Formula	Symmetry	System	Method	Remark	Result
Ga8BiAs7	F-43m, cubic	valence-band holes	r2SCAN with spin–orbit coupling	The undoped crystal's own electrons and holes change the coefficient by 10 μV/K or more up to 10¹⁹ per cm³ at 300 K, up to 10¹⁹ at 600 K and up to 10²⁰ at 900 K, and the second set's often at heavier doping and lower temperature too. Those values, of which some even have their sign reversed, hang on the gap, and on giving electrons and holes the same relaxation time. r2SCAN can close a real gap	peak relaxation-time-normalized power factor at 300 K 4.0 ×10¹⁰ W/(m K² s); peak relaxation-time-normalized power factor at 600 K 13 ×10¹⁰ W/(m K² s); peak relaxation-time-normalized power factor at 900 K 25 ×10¹⁰ W/(m K² s)
tin(IV) sulfide (SnS2)	R-3m, rhombohedral	electrons in the conduction band	r2SCAN with spin–orbit coupling	-	peak relaxation-time-normalized power factor at 300 K 15 ×10¹⁰ W/(m K² s); peak relaxation-time-normalized power factor at 600 K 42 ×10¹⁰ W/(m K² s); peak relaxation-time-normalized power factor at 900 K 70 ×10¹⁰ W/(m K² s)
KBe2(BO3)F2	R32	electrons	r2SCAN with spin–orbit coupling	-	peak relaxation-time-normalized power factor at 300 K 3.2 ×10¹⁰ W/(m K² s); peak relaxation-time-normalized power factor at 600 K 9.0 ×10¹⁰ W/(m K² s); peak relaxation-time-normalized power factor at 900 K 16 ×10¹⁰ W/(m K² s)
ordered In0.5Ga0.5O	R-3m, rhombohedral	electrons in the conduction band	r2SCAN with spin–orbit coupling	The undoped crystal's own electrons and holes change the coefficient by 10 μV/K or more up to 10²⁰ per cm³ at 300 K, up to 10²⁰ at 600 K and up to 10²⁰ at 900 K, and the second set's often at heavier doping and lower temperature too. Those values, of which some even have their sign reversed, hang on the overlap, and on giving electrons and holes the same relaxation time. r2SCAN can close a real gap. HSE06 gives these bands a gap of 0.05 eV	peak relaxation-time-normalized power factor at 300 K 15 ×10¹⁰ W/(m K² s); peak relaxation-time-normalized power factor at 600 K 53 ×10¹⁰ W/(m K² s); peak relaxation-time-normalized power factor at 900 K 100 ×10¹⁰ W/(m K² s)
CsSn2Br5	I4/mcm, tetragonal	valence-band holes	r2SCAN with spin–orbit coupling	-	peak relaxation-time-normalized power factor at 300 K 14 ×10¹⁰ W/(m K² s); peak relaxation-time-normalized power factor at 600 K 19 ×10¹⁰ W/(m K² s); peak relaxation-time-normalized power factor at 900 K 20 ×10¹⁰ W/(m K² s)
Ti3SnO8	P2, monoclinic	valence-band holes	r2SCAN with spin–orbit coupling	-	peak relaxation-time-normalized power factor at 300 K 14 ×10¹⁰ W/(m K² s); peak relaxation-time-normalized power factor at 600 K 24 ×10¹⁰ W/(m K² s); peak relaxation-time-normalized power factor at 900 K 27 ×10¹⁰ W/(m K² s)
Cu2ZnGeSe2S2	Fmm2, orthorhombic	valence-band holes	r2SCAN with spin–orbit coupling	The undoped crystal's own electrons and holes change the coefficient by 10 μV/K or more up to 10¹⁸ per cm³ at 600 K and up to 10¹⁹ at 900 K, and the second set's often at heavier doping and lower temperature too. Those values, of which some even have their sign reversed, hang on the gap, and on giving electrons and holes the same relaxation time. r2SCAN usually makes a gap too narrow. HSE06 gives these bands a gap of 1.13 eV	maximum power factor per unit relaxation time (PF/τ) for Seebeck magnitudes ≥ 100 μV/K at 300 K 9.1 ×10¹⁰ W/(m K² s)
ordered BaTe0.2S0.8	C2/m, monoclinic	electrons in the conduction band	r2SCAN with spin–orbit coupling	-	peak relaxation-time-normalized power factor at 300 K 11 ×10¹⁰ W/(m K² s); peak relaxation-time-normalized power factor at 600 K 29 ×10¹⁰ W/(m K² s); peak relaxation-time-normalized power factor at 900 K 48 ×10¹⁰ W/(m K² s)
CuNbO3	P21/c, monoclinic	electrons in the conduction band	HSE06 with spin–orbit coupling	-	maximum power factor per unit relaxation time (PF/τ) for Seebeck magnitudes ≥ 100 μV/K at 300 K 11 ×10¹⁰ W/(m K² s)
AgZn2GaTe4	I-42m, tetragonal	electrons in the conduction band	r2SCAN with spin–orbit coupling	-	peak relaxation-time-normalized power factor at 300 K 6.0 ×10¹⁰ W/(m K² s); peak relaxation-time-normalized power factor at 600 K 23 ×10¹⁰ W/(m K² s); peak relaxation-time-normalized power factor at 900 K 39 ×10¹⁰ W/(m K² s)
Ag2CdSnSe3S	Cm	electrons	HSE06 with spin–orbit coupling	-	peak relaxation-time-normalized power factor at 300 K 1.3 ×10¹⁰ W/(m K² s); peak relaxation-time-normalized power factor at 600 K 3.6 ×10¹⁰ W/(m K² s); peak relaxation-time-normalized power factor at 900 K 6.4 ×10¹⁰ W/(m K² s)
Ba2CuO2Cl	R-3m, rhombohedral	electrons in the conduction band	r2SCAN with spin–orbit coupling	-	peak relaxation-time-normalized power factor at 300 K 16 ×10¹⁰ W/(m K² s); peak relaxation-time-normalized power factor at 600 K 33 ×10¹⁰ W/(m K² s); peak relaxation-time-normalized power factor at 900 K 42 ×10¹⁰ W/(m K² s)